First-principles data

When rutile TiO2 with 2 Ga for Ti and 1 W for Ti in 8 formula units (lowest arrangement found, stress-free, space group C2/m, the ideal rutile cell's axes a ≤ b, single domain at 0 K and fixed strain) is calculated with DFT-LDA (remark: the same calculation in r2SCAN+rVV10 missed its lab check; a very soft mode makes the permittivity uncertain along one axis; functionals disagree over twofold along one direction; functionals disagree on whether it's polar; its symmetry isn't settled; undoped rutile TiO2 comes out much too soft), the lowest principal static k-value is 66.0, the middle eigenvalue of the static dielectric tensor is 208 and the lower bound on the highest principal static permittivity is 500. We ran DFT-LDA on an anatase cell of 8 TiO2 units in which aluminum replaces 2 of the titanium atoms and fluorine replaces 2 of the oxygen atoms (lowest-energy config. found, stress = 0, SG P2221, ideal anatase axes, a ≤ b, single domain, const. strain, T = 0 K) (remark: the same calculation in r2SCAN+rVV10 missed its lab check) and found that its lowest principal static k-value is 14.3, its middle eigenvalue of the static dielectric tensor is 34.2 and its static dielectric constant κ along the highest-permittivity principal axis is 35.7. We ran DFT-LDA on SrHfO3 crystallized in a perovskite lattice ((110)-oriented film under 0% biaxial strain, space group P-1, pseudocubic axes with a ≤ b, single domain, 0 K, constant strain) (remark: not checked against measurements) and found that its lowest principal static k-value is 26.0, its middle eigenvalue of the static dielectric tensor is 28.4 and its static dielectric constant κ along the highest-permittivity principal axis is 29.8. We ran DFT (PBEsol) on F-doped rutile TiO2 with 4 F replacing O and 1 Ti vacancy per 16 formula units (stress-free P1 phase, most stable arrangement tested, ideal rutile frame with a ≤ b, single-domain state at fixed strain and 0 K) (remark: the same calculation in r2SCAN+rVV10 missed its lab check; the cell is polar, so this may be a frozen ferroelectric's response; undoped rutile TiO2 comes out much too soft) and found that its lowest principal static k-value is 202, its middle eigenvalue of the static dielectric tensor is 274 and its static dielectric constant κ along the highest-permittivity principal axis is 384. When a perovskite SrTiO3 supercell of 8 formula units with 1 Sr replaced by La and another 1 by Li (lowest arrangement found, stress-free, space group Amm2, pseudocubic axes a ≤ b ≤ c, single domain at 0 K and fixed strain) is calculated with DFT-LDA (remark: the same calculation in r2SCAN+rVV10 missed its lab check; the cell is polar, so this may be a frozen ferroelectric's response; omits the quantum motion that keeps real SrTiO3 non-polar), the lowest principal static k-value is 53.7, the middle eigenvalue of the static dielectric tensor is 84.3 and the static dielectric constant κ along the highest-permittivity principal axis is 127. When a superlattice of alternating (111) layers of perovskite SrTiO3 and SrSnO3 (2 and 2 cation planes in turn, stress-free, space group Pc, pseudocubic axes a ≤ b ≤ c, single domain at 0 K and fixed strain) is calculated with DFT (PBEsol) (remark: the same calculation in r2SCAN+rVV10 missed its lab check; omits the quantum motion that keeps real SrTiO3 non-polar), the lowest principal static k-value is 36.0, the middle eigenvalue of the static dielectric tensor is 67.4 and the static dielectric constant κ along the highest-permittivity principal axis is 89.1. We ran DFT (PBEsol) on the anatase polymorph of TiO2 with 2 O-site vacancies and substitution of 2 Ti by Sr per 8 formula units (lowest-energy configuration found, relaxed to zero stress, space group P-1, parent anatase axes with a ≤ b, single domain at 0 K and constant strain) (remark: the same calculation in r2SCAN+rVV10 missed its lab check; the anatase cell is probably only metastable; the anatase cell is partly reconstructed) and found that its lowest principal static k-value is 11.2, its middle eigenvalue of the static dielectric tensor is 14.9 and its static dielectric constant κ along the highest-permittivity principal axis is 17.8. When perovskite-type SrTiO3 in which hafnium replaces 1 of the titanium atoms in 4 formula units (fully strained (001) film on SrRuO3, space group P1, axes a_pc ≤ b_pc, single domain, T = 0 K, fixed strain) is calculated with DFT-LDA (remark: the same calculation in r2SCAN+rVV10 missed its lab check; functionals give different space groups; for one orientation of the dopants; the cell is polar, so this may be a frozen ferroelectric's response; omits the quantum motion that keeps real SrTiO3 non-polar), the lowest principal static k-value is 48.3, the middle eigenvalue of the static dielectric tensor is 194 and the static dielectric constant κ along the highest-permittivity principal axis is 206. We ran r2SCAN+rVV10 with PBEsol's Born charges and ε∞ on a (100) superlattice of anatase TiO2 and SiO2 (1 and 1 cation planes in turn, stress-free, space group P21/m, the ideal anatase cell's axes, single domain at 0 K and fixed strain) (remark: this method missed its lab check) and found that its lowest principal static k-value is 10.3, its middle eigenvalue of the static dielectric tensor is 15.8 and its static dielectric constant κ along the highest-permittivity principal axis is 16.6. When rutile-type TiO2 with 1 substitutional Mg on the Ti sublattice and 2 interstitial H per 8-formula-unit cell (Cm symmetry, lowest in energy of the configurations tested, zero-stress cell, axes as in ideal rutile (a ≤ b), single domain at constant strain and 0 K) is calculated with r2SCAN+rVV10 with PBEsol's Born charges and ε∞ (remark: this method missed its lab check; undoped rutile TiO2 comes out much too soft), the lowest principal static k-value is 40.9, the middle eigenvalue of the static dielectric tensor is 44.5 and the static dielectric constant κ along the highest-permittivity principal axis is 89.5. When the anatase polymorph of TiO2 with 2 O-site vacancies and substitution of 4 Ti by Al per 16 formula units (lowest-energy configuration found, relaxed to zero stress, space group P-1, parent anatase axes with a ≤ b, single domain at 0 K and constant strain) is calculated with DFT (PBEsol) (remark: the same calculation in r2SCAN+rVV10 missed its lab check; a lower form of the anatase cell exists), the lowest principal static k-value is 16.5, the middle eigenvalue of the static dielectric tensor is 18.9 and the static dielectric constant κ along the highest-permittivity principal axis is 26.2. When rutile-phase TiO2 containing 1 La and 1 Ta in place of Ti atoms per 8 formula units (stress-free P1 phase, most stable arrangement tested, ideal rutile frame with a ≤ b, single-domain state at fixed strain and 0 K) is calculated with r2SCAN+rVV10 with PBEsol's Born charges and ε∞ (remark: this method missed its lab check; the rutile cell is partly reconstructed; the cell is polar, so this may be a frozen ferroelectric's response; undoped rutile TiO2 comes out much too soft), the lowest principal static k-value is 16.0, the middle eigenvalue of the static dielectric tensor is 48.3 and the static dielectric constant κ along the highest-permittivity principal axis is 51.1. When PbZrO3 crystallized in a perovskite lattice (R3c, fully optimized at zero pressure, pseudocubic axes ordered a ≤ b ≤ c, single-domain fixed-cell response at 0 K) is calculated with DFT-LDA (remark: not checked against measurements; the cell is polar, so this may be a frozen ferroelectric's response), the lowest principal static k-value is 45.5, the middle eigenvalue of the static dielectric tensor is 77.9 and the static dielectric constant κ along the highest-permittivity principal axis is 78.6. When CaHfO3 crystallized in a perovskite lattice ((111) epilayer, in-plane strain +2%, space group P21/c, pseudocubic a ≤ b ≤ c, monodomain, strain clamped, T = 0 K) is calculated with DFT (PBEsol) (remark: not checked against measurements), the lowest principal static k-value is 26.6, the middle eigenvalue of the static dielectric tensor is 27.8 and the static dielectric constant κ along the highest-permittivity principal axis is 51.4. When anatase TiO2 with 2 La for Ti and 2 F for O in 8 formula units (lowest arrangement found, stress-free, space group P-1, the ideal anatase cell's axes a ≤ b, single domain at 0 K and fixed strain) is calculated with DFT-LDA (remark: the same calculation in r2SCAN+rVV10 missed its lab check; the anatase cell is partly reconstructed), the lowest principal static k-value is 20.1, the middle eigenvalue of the static dielectric tensor is 38.3 and the static dielectric constant κ along the highest-permittivity principal axis is 55.9. We ran DFT-LDA on rutile-type TiO2 with 1 substitutional Al on the Ti sublattice and 1 interstitial Li per 8-formula-unit cell (stress-free P1 phase, most stable arrangement tested, ideal rutile frame with a ≤ b, single-domain state at fixed strain and 0 K) (remark: the same calculation in r2SCAN+rVV10 missed its lab check; the cell is polar, so this may be a frozen ferroelectric's response; undoped rutile TiO2 comes out much too soft) and found that its lowest principal static k-value is 61.7, its middle eigenvalue of the static dielectric tensor is 86.0 and its static dielectric constant κ along the highest-permittivity principal axis is 108.